Computed values

formula & symmetry & system & method & remark & result \\
\hline
Ni4ZnO5 & C2/m & neutral O vacancy (next to 4 Ni and 2 Zn), 30-atom cell, from the pure elements & r²SCAN+rVV10 & not the ground state; doubtful: it includes the strain energy of another functional's geometry & formation enthalpy 4.51 eV \\
TiMnSb & Pnma & - & PBEsol+DMFT & - & highest long-lived on-site d-electron moment in the paramagnetic (PM) phase 2.816 μ_B; largest instantaneous d-shell magnetic moment 3.159 μ_B \\
(11$\bar{2}$0) Hf$_4$BiAsP$_2$ surface & P$\bar{6}$m2 & d$_{slab}$ = 9.3 Å & MACE-MPA-0 (machine-learned potential) & - & surface formation energy 1.47 J/m^2 \\
TiVCoAl & F$\bar{4}$3m & - & MACE-MPA-0+D3(BJ) (machine-learned potential) & - & mean atomic volume 12.8 Å³/atom \\
huntite-type LaFe$_3$B$_4$O$_{12}$ & - & - & TASK & not the ground state & highest spin moment of any atom 4.306 μ_B \\
PbSnTe$_2$ & - & thin film exposing the (11$\bar{2}$0) face, film thickness ~9 Å, {110}-oriented with respect to the parent cubic axes & HISS & - & E$_{vac}$ − E$_{CBM}$ 3.83 eV \\
MgAuSb & I$\bar{4}$m2 & biaxially strained by -2% in the (001) plane & r²SCAN+D3(BJ) & - & density of states within about 0.4 eV of the Fermi energy 0.136 states/eV per atom \\
(001) NaCuF$_3$ surface & Pnma & d$_{slab}$ = 8.1 Å & DFT-PBEsol & doubtful: the cell isn't fully relaxed & highest spin moment of any atom 0.694 μ_B \\
(100) Pt$_4$Ni$_3$Sn surface & I4/mmm & d$_{slab}$ = 7.8 Å & AM05 & - & work function 4.90 eV \\
Ba$_5$InGa$_2$ & Fmmm & point defect Zn$_{Ga}$, on 1 of 8 sublattice sites & r²SCAN+SOC & - & density of states within about 0.4 eV of the Fermi energy 1.032 states/eV per atom \\
(100) K$_2$CN$_2$ surface & C2/m & d$_{slab}$ = 10.9 Å & TASK & - & VBM depth below vacuum 3.08 eV \\
Rb$_2$CdPb & Cmcm & point defect Rb$_{i}^{0}$, 32-atom simulation cell & r²SCAN+rVV10 & - & computed largest spacing between adjacent energy levels near the Fermi level 0.272 eV; computed gap between the highest occupied and lowest unoccupied levels 0.000 eV \\
Nb$_4$GeC$_2$Sb & P$\bar{6}$m2 & point defect Sb$_{i}^{0}$, relative to the pure elements, supercell of 32 atoms & hybrid DFT (HSE06) & doubtful: it includes the strain energy of another functional's geometry & formation enthalpy 3.70 eV \\
Cu3Nb2O8 & P-1 & Sc substituting for Cu (site 2 of 2), 16.7% Sc & DFT-PBEsol & not the ground state & highest spin moment of any atom 0.565 μ_B \\
Pt & I4/mmm & (110) surface, 16.6 Å film & DFT (r2SCAN) & - & density of states within about 0.2 eV of the Fermi energy 1.161 states/eV per atom \\
Tl$_2$O & R$\bar{3}$m & - & r²SCAN+rVV10 & - & hole effective mass (harmonic mean over directions) 0.229 m₀ \\